First-principles data

We ran DFT (r2SCAN) on Sc$_3$Mg$_3$Pt$_2$Au (space group P$\bar{6}$2m, No. 189) and found that its imaginary part of the dielectric constant due to interband transitions at 0.5 eV is 92, its imaginary part of the dielectric constant due to interband transitions at 0.75 eV is 58, its imaginary part of the dielectric constant due to interband transitions at 1 eV is 35, its imaginary part of the dielectric constant due to interband transitions at 1.25 eV is 25, its imaginary part of the dielectric constant due to interband transitions at 1.5 eV is 21 and its imaginary part of the dielectric constant due to interband transitions at 2 eV is 20. When Ti$_2$MnCo (space group P4/mmm, No. 123) is calculated with DFT (r2SCAN), the imaginary part of the dielectric constant due to interband transitions at 0.5 eV is 28, the imaginary part of the dielectric constant due to interband transitions at 0.75 eV is 22, the imaginary part of the dielectric constant due to interband transitions at 1 eV is 23, the imaginary part of the dielectric constant due to interband transitions at 1.25 eV is 21, the imaginary part of the dielectric constant due to interband transitions at 1.5 eV is 23 and the imaginary part of the dielectric constant due to interband transitions at 2 eV is 37. When MoGa3 (space group C2/m) is calculated with DFT (r2SCAN), the imaginary part of the dielectric constant due to interband transitions at 0.5 eV is 10, the imaginary part of the dielectric constant due to interband transitions at 0.75 eV is 10, the imaginary part of the dielectric constant due to interband transitions at 1 eV is 13, the imaginary part of the dielectric constant due to interband transitions at 1.25 eV is 16, the imaginary part of the dielectric constant due to interband transitions at 1.5 eV is 17 and the imaginary part of the dielectric constant due to interband transitions at 2 eV is 21. We ran r2SCAN+rVV10 on SnBi (space group P4/nmm) and found that its imaginary part of the dielectric constant due to interband transitions at 3 eV is 21 and its imaginary part of the dielectric constant due to interband transitions at 5 eV is 3.9. We ran DFT (r2SCAN) on Pd$_6$AgAl (space group P4/mmm, No. 123) and found that its imaginary part of the dielectric constant due to interband transitions at 0.5 eV is 73, its imaginary part of the dielectric constant due to interband transitions at 0.75 eV is 39, its imaginary part of the dielectric constant due to interband transitions at 1 eV is 28, its imaginary part of the dielectric constant due to interband transitions at 1.25 eV is 23, its imaginary part of the dielectric constant due to interband transitions at 1.5 eV is 21 and its imaginary part of the dielectric constant due to interband transitions at 2 eV is 17. When Pd$_3$AuBi$_6$Sb$_2$ (space group R$\bar{3}$, No. 148) is calculated with r2SCAN+rVV10, the imaginary part of the dielectric constant due to interband transitions at 0.5 eV is 78, the imaginary part of the dielectric constant due to interband transitions at 0.75 eV is 60, the imaginary part of the dielectric constant due to interband transitions at 1 eV is 66, the imaginary part of the dielectric constant due to interband transitions at 1.25 eV is 48, the imaginary part of the dielectric constant due to interband transitions at 1.5 eV is 38 and the imaginary part of the dielectric constant due to interband transitions at 2 eV is 31. When TiPd$_5$Cu$_2$ (space group Pbam, No. 55) is calculated with DFT (r2SCAN), the imaginary part of the dielectric constant due to interband transitions at 3 eV is 15 and the imaginary part of the dielectric constant due to interband transitions at 5 eV is 6.1. When Hf3Al7 (space group C2/m) is calculated with DFT (r2SCAN), the imaginary part of the dielectric constant due to interband transitions at 3 eV is 17 and the imaginary part of the dielectric constant due to interband transitions at 5 eV is 12. When VFe$_5$Al$_4$ (space group P4/mmm, No. 123) is calculated with DFT (r2SCAN), the imaginary part of the dielectric constant due to interband transitions at 3 eV is 20 and the imaginary part of the dielectric constant due to interband transitions at 5 eV is 11. We ran DFT (r2SCAN) on SrRh$_4$Sn$_6$ (space group I$\bar{4}$2m, No. 121) and found that its imaginary part of the dielectric constant due to interband transitions at 3 eV is 17 and its imaginary part of the dielectric constant due to interband transitions at 5 eV is 8.5. We ran DFT (r2SCAN) on CaAu$_2$Zn$_5$ (space group Immm, No. 71) and found that its imaginary part of the dielectric constant due to interband transitions at 0.5 eV is 98, its imaginary part of the dielectric constant due to interband transitions at 0.75 eV is 71, its imaginary part of the dielectric constant due to interband transitions at 1 eV is 41, its imaginary part of the dielectric constant due to interband transitions at 1.25 eV is 29, its imaginary part of the dielectric constant due to interband transitions at 1.5 eV is 24 and its imaginary part of the dielectric constant due to interband transitions at 2 eV is 17. When IrCu$_2$Al$_4$ (space group Cmmm, No. 65) is calculated with DFT (r2SCAN), the imaginary part of the dielectric constant due to interband transitions at 0.5 eV is 16, the imaginary part of the dielectric constant due to interband transitions at 0.75 eV is 13, the imaginary part of the dielectric constant due to interband transitions at 1 eV is 13, the imaginary part of the dielectric constant due to interband transitions at 1.25 eV is 17, the imaginary part of the dielectric constant due to interband transitions at 1.5 eV is 17 and the imaginary part of the dielectric constant due to interband transitions at 2 eV is 15.